Simulation summary

formula	symmetry	system	theory	remark	result	experimental value
reaction WS2(g) → WS(g) + S(g)	-	-	CCSD(T)//ωB97X-D3(BJ)	not checked against measurements; a ground state's spin is unsure	D_0 5.05 eV	-
pristine RuAl(110)	-	surface Ru atom (bonded to 6 Al and 4 Ru, and to N of the adsorbate; 0.1 Å above the adsorbate-free surface's top heavy atom) beside reacted Sn(NMe2)4 (split into C6H18N3Sn (on Al and Ru) and C2H6N (on Al and Ru)), adsorbed at a surface density of 1.00 × 10¹⁴ per cm²	PBEsol ΔSCF on r²SCAN+rVV10 geometries	its lab check passed, but had no case like this; other products may be lower	Ru 3d5/2 BE shift from the substrate signal 0.07 eV	-
(100)-oriented HfF4 surface	-	reaction Hf* + 4 F* + Hacnac(g) → Hf vacancy + HfF3(acnac)(g) + HF(g) (acnac = 4-iminopent-2-en-2-olate) at a top Hf atom (originally bonded to 6 F), 1.52 nm² slab cell	RPBE//r²SCAN+rVV10	r2SCAN+rVV10 missed its lab check on which materials etch	overall reaction energy per removed atom 0.91 eV	-
loss of one Br atom from adsorbed TaBr5 to the surface, forming TaBr4* and Br*, on Si-terminated TaSi2(10-12)	-	-	harmonic transition-state theory on RPBE//rev-vdW-DF2	-	log10 of the rate constant of the forward reaction in s⁻¹ at 200 °C 9.1; log10 of the rate constant of the forward reaction in s⁻¹ at 300 °C 9.7; log10 of the rate constant of the forward reaction in s⁻¹ at 400 °C 10.1; 300 °C reverse rate constant per site at unit coverages, log10(k/s⁻¹) 1.5; log10 of the reactive sticking coefficient at 300 °C -6.3	-
gaseous MoOF3	-	name: trifluorooxomolybdenum	ωB97X-D3(BJ)	-	Mo–O distance 1.644 Å; r(Mo-F) (center to ligand) 1.854 Å; minimum bond angle θ(F–Mo–F) 96 °; largest angle subtended at Mo by two F atoms 109 °; min ∠F-Mo-O 108 °; largest F–Mo–O bond angle 123 °	-
3C-CSi	F-43m, No. 216	substitutional Cd on the Si site, defects of charge -2 at 1×10²⁰ cm⁻³, 300 K, single-mode relaxation time approximation, no scattering by free electrons or holes	HSE06 (partly with r²SCAN force constants) + T-matrix and Boltzmann transport	the same calculation in r2SCAN missed its lab check on dopants that give free carriers; the defect's scattering is probably a little low; may not be converged in the phonon mesh; from a small supercell, whose images affect the defect strongly	frequency below which phonons carry 50% of the heat 2.8 THz; phonon mean free path at 50% cumulative thermal conductivity 430 nm	-
amorphous Si3N4 surface with 4.3 NH2 nm⁻² and 4.3 NH nm⁻²	-	reaction hexyne → C6H10* (in which the surface's Si-N bond parts; hexyne = 3-hexyne), in-plane cell area 1.16 nm²	optB88-vdW//r²SCAN+rVV10	r2SCAN+rVV10 missed its lab check on barriers; its edge-sharing tetrahedra may be unusually reactive; one patch of a glass that a learned potential made; the reference surface relaxed to a lower form; the slab has a lower form; the surface rearranged as it relaxed	apparent barrier (transition state vs. separated reactants) 1.02 eV	-
clean Si(001)-2×1, strained by +3.0% in its plane	-	reaction Ge (adatom) + Si (top layer) → Ge (top layer) + Si (adatom) (an adatom's exchange into the top layer), 2.51 nm² cell	rev-vdW-DF2//r²SCAN+rVV10	not checked against measurements; a bare dimer is flat rather than buckled in some state; its electronic state is in doubt; on this stretched face a flat dimer may be lower	activation barrier from the start of the path 1.29 eV; reverse reaction barrier 0.51 eV; overall reaction barrier, maximum energy rise from any state to a subsequent state 1.47 eV	-
intermediate in the aqueous cleavage of the Si-Si bond of Si(SiH3)2(OH)-SiH3 (a cluster model of silicon) by HF with acetic acid	-	3 further explicit waters, etchant at 1 mol/L, its parts already together, associative path; at this point: adduct	ωB97M-V/SMD//B3LYP-D4	-	WBI(Si–Si_leaving) 0.79; IAO-derived charge of the silicon center 0.76 e; IAO charge on the leaving Si 0.15 e; Si-F WBO (newly formed bond) 0.34	-
V_O defect in amorphous In-Ga-Zn oxide, In/Ga/Zn = 1/1/4	-	156-atom model no. 4	HSE06 (relaxed in HSE06)	a learned potential made the glass; not checked against measurements; the highest saddle's energy is only estimated	Em (long-range, from the deepest site), q = +2 1.61 eV	-
gaseous AlCpMe2⁺	-	doublet, cation of: (cyclopentadienyl)dimethylaluminium	ωB97X-D3(BJ)	-	energy of zero-point vibrations 4.240 eV	-
hydroxylated monoclinic ZrO2(-111) with 4.5 bridging OH nm⁻²	-	reaction O-H* + Ru(tmm)(CO)3 → O-Ru(CO)3(tmm·H)* (Ru(tmm)(CO)3 = tricarbonyl(trimethylenemethane)ruthenium) at a full inhibitor layer of butylphosphonic acid (bound by BuPO3H2 + OH* → PC4H10O3* + H2O; 4.5 per nm²), less one molecule per cell,, in-plane cell area 1.33 nm²	r²SCAN+rVV10	not checked against measurements; a higher saddle may lie on the way; from a constrained structure, not a true saddle; the reference layer relaxed to a lower form; the true top may be higher	apparent barrier (transition state vs. separated reactants) 2.55 eV; ETS − EIS, with the adsorbed state as initial state (IS) 3.14 eV; ΔETS = ETS(with inhibitor) − ETS(without inhibitor), best site on each surface 2.32 eV	-
low-density amorphous InGaZnO4 (5.24 g/cm³)	-	O atom (bonded to 2 In and 2 Zn; 3.07 Å from the defect) at interstitial H (charge -1; as H on metal; nearest metals In at 1.7 Å, Ga at 2.7 Å, Zn at 3.0 Å, Zn at 3.3 Å and Ga at 3.5 Å)	LAK on r²SCAN geometries	such values missed their lab check; a learned potential made the glass; usually not the lowest form at this charge; the sign means little, as η is near 1	NQCC C_Q for ¹⁷O 3.25 MHz	-
gas-phase addition pathway from WO2Cl2 + SiH4 to W(SiH3O)(OH)Cl2	-	-	ωB97X-D3(BJ)	-	ΔS‡ (298 K, 1 bar, singlet path, vs. separated reactants) -146.4 J/(mol K); zero-point vibrational energy contribution to the enthalpy of activation from separated reactants along the singlet path 0.3 kJ/mol	-
freestanding HfO2 membrane with (110) faces and 5 cation layers, derived from the cubic Fm-3m polymorph	-	unpassivated, symmetry enforced	r²SCAN+rVV10	not checked against measurements; keeps its phase only while its symmetry is held	cation layer 1 effective coordination number (layers numbered from the surface, mean of top and bottom) 5.8; cation layer 2 effective coordination number (layers numbered from the surface, mean of top and bottom) 7.8; cation layer 3 effective coordination number (layers numbered from the surface, mean of top and bottom) 8.0	-
CH3CO adsorbed on the Ru (10-15) facet	-	-	r²SCAN+rVV10//rev-vdW-DF2	the same calculation in rev-vdW-DF2 missed its lab check	ΔEf (vs. CH4(g), H2O(g), H2(g)) 1.24 eV	-
solid In2(C5H9O2)2(Et)4 (C5H9O2 has SMILES [O-]CC1CCCO1)	-	molecular crystal, SG P21/c, 4 f.u./primitive cell, hypothetical packing modeled on the Al analog	rev-vdW-DF2	-	⟨In–O⟩ 2.342 Å; ⟨In–C⟩ 2.186 Å; shortest intermolecular C···H distance 2.69 Å; closest intermolecular H···H contact 2.19 Å; closest intermolecular C···C contact 3.59 Å; shortest intermolecular In···C distance 4.27 Å	-
V_O with 2 N substituting for 2 adjacent O, near the amorphous SiO2/amorphous InGaZnO4 interface	-	1.3 Å from interface 1 on the amorphous InGaZnO4 side	HSE06	one site in one model; the defect moves or rebonds away from this site; this method missed its lab check	isotropic 14N hyperfine parameter at the most spin-polarized atom in charge state +3 40.4 MHz	-
the reaction CH2CHCH* → CHCHCH* + H* on Al/Ni-terminated NiAl(110)	-	-	rev-vdW-DF2	not checked against measurements	reaction energy E_rxn, non-interacting separate adsorbates 0.04 eV	-
gas-phase dissociation HfCl3(OEt)⁺ → HfCl2(OEt) + Cl⁺	-	-	ωB97M-V//ωB97X-D3(BJ)	not checked against measurements	ΔE of dissociation at 0 K 7.97 eV	-
unimolecular dissociation pathway RhH(PF3)3⁻ → PF3⁻ + RhH(PF3)2 in vacuum	-	-	ωB97M-V//ωB97X-D3(BJ)	not checked against measurements	ΔE of dissociation at 0 K 3.96 eV	-
CuSnZr	Pnma, No. 62	r2SCAN-optimized geometry with lattice parameters b < a < c	LAK + Boltzmann transport with a constant relaxation time	the same calculation in r2SCAN missed its lab check on Hall coefficients for a constant mean free path; so anisotropic that a polycrystal's value can lie far from the mean	initial slope dρ_H/dB of the ordinary Hall resistivity for B ∥ a at 295 K (negative if electron-like) 16.6 ×10⁻¹⁰ m³/C; ordinary Hall coefficient R0 at 295 K in a weak field parallel to b (negative for electron-like carriers) 3.63 ×10⁻¹⁰ m³/C; low-field ordinary Hall coefficient RH at 295 K for B ∥ c -0.890 ×10⁻¹⁰ m³/C; direction-averaged ordinary low-field Hall coefficient RH at 295 K (negative for electrons) 6.45 ×10⁻¹⁰ m³/C	-
Si	Fd-3m, No. 227	ordered alloy formed by replacing 1 out of every 16 Si atoms with As, neutral Si15As supercell, space group F-43m, uniaxial tension along [111], all other stress components relaxed	r2SCAN	-	[1-10] lateral strain at a longitudinal tensile strain of 15% -1.9 %; [1-10] lateral strain at a longitudinal tensile strain of 17.5% -2.0 %; [1-10] lateral strain at a longitudinal tensile strain of 20% -2.0 %; [1-10] lateral strain at a longitudinal tensile strain of 22.5% -1.9 %	-
amorphous Ga-Zn mixed oxide with a molar Ga-to-Zn ratio of 5:1	-	O atom (bonded to 3 Ga at 1.91 to 1.99 Å), pristine structure from quench run 2	r2SCAN	such values missed their lab check; a learned potential made the glass	NQCC C_Q for ¹⁷O 4.98 MHz; asymmetry parameter η of the electric field gradient tensor 0.66	-
gas-phase ligand-exchange reaction Rh(CH2CHCH2)(CO)2 + SiH3N(CH3)2 → Rh(N(CH3)2)(CO)2 + SiH3CH2CHCH2	-	-	ωB97X-D3(BJ)	-	molar reaction entropy ΔrS at T = 298 K and p = 1 bar 19.4 J/(mol K); ΣZPE(products) − ΣZPE(reactants) -3.1 kJ/mol	-
O vacancy near the o-Hf0.5Zr0.5O2(100)/a-SiO2 interface	-	3.0 Å into the orthorhombic Hf0.5Zr0.5O2 from interface 2, at a site bonded to 2 Hf + 1 Zr, Fermi level at the VBM of orthorhombic Hf0.5Zr0.5O2, against O2 molecules	HISS	one site in one model; not checked against measurements	E^f (q = +2) -3.57 eV; E^f (q = +1) 1.27 eV	-
Ba5Pb3	I4/mcm, No. 140	-	r2SCAN	the structure isn't fully relaxed	a-axis lattice constant 9.144 Å; lattice parameter c 17.350 Å	a = 9.04, c = 16.816 Å (tI32)
methylated amorphous SiO2 with 2.8 × 10¹⁴ Si-CH3/cm² and 1.4 × 10¹⁴ OH/cm² (SiOCH model)	-	reaction O-H* + APTES → O-Si(OEt)2(C3H8N)* + EtOH (APTES = (3-aminopropyl)triethoxysilane), in-plane cell area 1.45 nm²	r²SCAN+rVV10	one patch of a glass that a learned potential made; the slab may have a lower form	Bader charge on the reacting H atom in the transition state 0.64 e; Bader charge on the reacting Si atom in the transition state 3.20 e	-
Cu2O(100) with 5.6 bridging OH per nm² (a model of copper's native oxide)	-	reaction [C5H7O2]* + Ru(tmm)(CO)3 → [C5H7O2]Ru(tmm)(CO)2* + CO (Ru(tmm)(CO)3 = tricarbonyl(trimethylenemethane)ruthenium) at a full inhibitor layer of acetylacetone (enol) (bound by Hacac + OH* → C5H7O2* + H2O; 2.8 per nm²), less one molecule per cell,, 1.43 nm² cell, gas at 10 Pa	transition-state theory on rev-vdW-DF2//r²SCAN+rVV10	not checked against measurements; an unconfirmed saddle; with estimated vibrations	base-10 logarithm of the unimolecular rate constant from the adsorbed state in s⁻¹ at 250 °C -9.3	-
CH3_N defect in free-standing single-layer h-BN	-	-	r²SCAN+rVV10+SOC	the same atoms are lower as another defect; such values missed their lab check	transition level ε(2+/0) measured from the VBM -1.30 eV; ε(+2/0) − E_vac -7.34 eV; transition level ε(0/2-) measured from the VBM 5.31 eV; ε(0/-2) − E_vac -0.73 eV	-
Al8Mo3	C2/m, No. 12	Al_Mo-V_Mo pair, lattice parameter β = 101 deg	r²SCAN + transition-state theory with r²SCAN vibrations	this method missed its lab check on diffusion in compounds; a lower path may exist; uses lower magnetic states in which it wasn't relaxed; an unusually large prefactor, for which the harmonic approximation is untested	log10 of the defect diffusion coefficient along the a axis in cm²/s at 300 °C -48.2	-
Al5Ni2Zr	I4/mmm, No. 139	(110) single crystal, in-plane transport perpendicular to [1-10], fully diffuse surface scattering (p = 0)	r²SCAN + a Boltzmann size-effect model	not checked against measurements; its bulk resistivity comes from a calculation that missed its lab check	resistivity of a 5 nm wide square wire at 295 K 115 μΩ cm; resistivity of a 10 nm wide square wire at 295 K 71.2 μΩ cm; resistivity of a 20 nm wide square wire at 295 K 48.5 μΩ cm	-